Calculated properties

compound, system, theory, remark, result
gas-phase dissociative ionization e⁻ + SiH2(OEt)2 → SiH2(OEt) + OEt⁺ (rearranged) + 2 e⁻, -, PBE0-D3(BJ)//ωB97X-D3(BJ), not checked against measurements, thermochemical threshold energy at 0 K 11.11 eV
W-O bond breaking by HF₂⁻(aq) in WO₃ modeled as a WO₂(OH)-OWO₂OH cluster, "1 M etchant, 3 more waters treated explicitly, bond from the metal to the incoming group forms first", ωB97M-V/C-PCM//B3LYP-D4, "this method missed its lab check; rough, as its top isn't a saddle; the metal has fewer neighbors than in many solids, so may react far more easily than its film; the metal may hold too few waters; ωB97M-V's barriers on metals are below measured ones; forms with a further bridge, which can be much lower, were left out", "Gibbs energy barrier at 25 °C (largest rise from the reactants or any minimum reached first) 51.5 kJ/mol; log10 of the Eyring rate per bond in s⁻¹ (25 °C, 1 mol/L of etchant) 3.8"
amorphous InGaZnO₄ with 6.9 OH groups per square nanometer, "reaction O-H* + O-AlMe2* → (O)2AlMe* + CH4 (later ligand exchange; following O-H* + AlMe3 → O-AlMe2* + CH4; the grafted Al is bonded to one O and one OH of the surface), 1.16 nm² surface cell", ωB97M-V//r²SCAN+rVV10, not checked against measurements; one patch of a glass that a learned potential made, "reaction energy (to the separated products) -0.46 eV; reaction energy (to the adsorbed products, before desorption) -0.62 eV; desorption energy of the gaseous product 0.15 eV"
α-PbO₂-structured TiO₂ with 4 Mg_Ti and 8 Ta_Ti substitutions in 12 formula units, "most stable of the configurations tested, unstressed P1̄ structure", HSE06 on r²SCAN+rVV10 geometries, not checked against measurements; the α-PbO2-type cell's phonons weren't tested, calculated band gap 4.95 eV
amorphous gallium zinc oxide with an atomic Ga:Zn ratio of 1:1, "Zn atom (neighbours O at 1.92, 1.93, 1.97 and 2.02 Å; nearest metal Ga at 2.93 Å; 4.9 Å from the defect) at an O vacancy holding one H (charge 0; as H on metal; the missing O was bonded to 2 Ga and 1 Zn; nearest metals Ga at 1.9 Å, Ga at 1.9 Å, Zn at 2.0 Å, Ga at 3.6 Å and Ga at 3.6 Å)", HSE06 on r²SCAN geometries, not checked against measurements; a learned potential made the glass; it may ionize in a larger cell; the isotropic part lacks core polarization; this form is never the stable one in HSE06, isotropic ⁶⁷Zn hyperfine coupling 15.1 MHz; principal ⁶⁷Zn hyperfine value (smallest in size) 14.3 MHz; principal ⁶⁷Zn hyperfine value (middle in size) 14.8 MHz; principal ⁶⁷Zn hyperfine value (largest in size) 16.4 MHz
4H-CSi, "vacant C site next to a B atom occupying a Si lattice site, C at the h site, Si at the k site, total moment 0 μB for q = +1 and 1 μB for q = 0, metastable geometry for q = +1", r²SCAN, such energies were too low in their lab check, vertical emission energy if radiative (electron capture at charge +1) 0.50 eV; vertical photoionization energy (electron release from charge 0) 1.40 eV; vertical emission energy if radiative (hole capture at charge 0) 1.21 eV; vertical photoionization energy (hole release from charge +1) 2.10 eV
gas-phase reaction ZnCl(NC4H8) → ZnCl + NC4H8, NC4H8: pyrrolidino, a collision-limit estimate on CCSD(T)//PBE0-D3(BJ), not checked against measurements, log10 of an upper bound on the high-pressure rate constant in s⁻¹ (200 °C) -14.1; log10 of an upper bound on the high-pressure rate constant in s⁻¹ (300 °C) -8.4; log10 of an upper bound on the high-pressure rate constant in s⁻¹ (400 °C) -4.4
gaseous LaCl3(SMe2), name: trichloro(dimethyl sulfide)lanthanum, ωB97M-V without VV10//ωB97X-D3(BJ), -, dipole moment 3.24 D